DFT results

compound	space group	case	method	remark	result
tetragonal YMn2Si2	I4/mmm	Cr substitutional on Mn, site fraction 1/10	SCAN+rVV10	-	density of states within about 0.4 eV of the Fermi level 0.517 states/eV per atom; spin polarisation near the Fermi level -29.93 %; net spin moment of the cell 21.44 μB; largest spin moment on one atom 2.410 μB
orthorhombic copper germanium selenide	-	Li substitutional on Ge, site fraction 1/5	HSE06	-	density of states within about 0.4 eV of the Fermi level 0.286 states/eV per atom
HfCu2Si2	I4/mmm	-	r2SCAN	-	density of states within about 0.4 eV of the Fermi level 0.255 states/eV per atom
3R-niobium diselenide	-	-	r2SCAN+SOC	-	density of states within about 0.4 eV of the Fermi level 0.707 states/eV per atom
MgCoZn12	C2/m	-	LDA	-	density of states within about 0.4 eV of the Fermi level 0.261 states/eV per atom
hexagonal GeSi2C2Sn	P6_3mc	neutral Sn-on-Ge antisite, 36-atom simulation cell	HSE06	-	density of states within about 0.4 eV of the Fermi level 0.113 states/eV per atom
Mn2TiCrTe6	R3	-	LDA	-	density of states within about 0.4 eV of the Fermi level 0.604 states/eV per atom; spin polarisation near the Fermi level 13.45 %; largest spin moment on one atom 4.188 μB
Ag12Zn3Al	P4/mmm	-	r2SCAN	-	density of states within about 0.4 eV of the Fermi level 0.282 states/eV per atom
Y2Pd4ZnSi3	P-4m2	-	r2SCAN	-	density of states within about 0.4 eV of the Fermi level 0.511 states/eV per atom
hexagonal Hf4C2AsS	P-6m2	Bi substitutional on As, site fraction 1/4	r2SCAN+D3(BJ)-ATM+SOC	-	density of states within about 0.4 eV of the Fermi level 0.307 states/eV per atom
orthorhombic TaIrSi	Pnma	Al substitutional on Si, site fraction 1/8	vdW-DF-C09	-	density of states within about 0.4 eV of the Fermi level 0.373 states/eV per atom
tetragonal CoPt3Ni4	P4/mmm	-	OFR2	-	density of states within about 0.4 eV of the Fermi level 1.296 states/eV per atom; spin polarisation near the Fermi level -48.13 %; largest spin moment on one atom 1.872 μB
monoclinic Ti8GaC4	C2/m	Mn substitutional on Ti (site 2 of 2), site fraction 1/16	PBEsol	doubtful: it relaxed to a cell whose proportions differ from the given one's by over 8%	density of states within about 0.4 eV of the Fermi level 0.623 states/eV per atom
monoclinic Pt6Zn2PbSb3	Pm	-	HSE06	-	density of states within about 0.4 eV of the Fermi level 0.305 states/eV per atom; energy of mixing from Pt3ZnSb2 and Pt3ZnPb2 in the Cmcm structure -0.366 meV/atom
TiSe	P-6m2	Te substituting for Se, 1 in 18	r2SCAN+D3(BJ)-ATM	-	density of states within about 0.4 eV of the Fermi level 0.322 states/eV per atom
SrCa2Cu9	C2/m	Fe substituting for Cu (site 2 of 3), 1 in 27	PBEsol	-	density of states within about 0.4 eV of the Fermi level 0.500 states/eV per atom; spin polarisation near the Fermi level -12.57 %; net spin moment of the cell 2.406 μB; largest spin moment on one atom 2.526 μB
4Hb-tantalum disulfide	P6_3/mmc	-	rVV10	-	density of states within about 0.4 eV of the Fermi level 0.548 states/eV per atom
tetragonal Au9AgIn2	P4/mmm	Pd substitutional on Au (site 2 of 4), site fraction 1/18	WC	-	density of states within about 0.4 eV of the Fermi level 0.309 states/eV per atom
monoclinic Cd4Ge4As3P5	Cm	-	PBEsol	-	density of states within about 0.4 eV of the Fermi level 0.258 states/eV per atom; energy of mixing from CdGeP2 and CdGeAs2 in the Cm structure -7.405 meV/atom
trigonal Co7Ni2	P-31m	-	vdW-DF-cx	-	density of states within about 0.4 eV of the Fermi level 1.147 states/eV per atom; spin polarisation near the Fermi level -63.75 %; largest spin moment on one atom 1.698 μB
orthorhombic Nb5Ir7	Pmm2	-	HSE06	-	density of states within about 0.4 eV of the Fermi level 0.642 states/eV per atom
trigonal HfTiSe2Te2	P3m1	As substitutional on Te (site 1 of 4), site fraction 1/12	vdW-DF-cx	-	density of states within about 0.4 eV of the Fermi level 0.383 states/eV per atom
Sc3HfZr2Ir6	Cmmm	-	M11-L	-	density of states within about 0.4 eV of the Fermi level 0.479 states/eV per atom
monoclinic TiHfZrTaSe8	Cm	-	LDA	-	density of states within about 0.4 eV of the Fermi level 0.382 states/eV per atom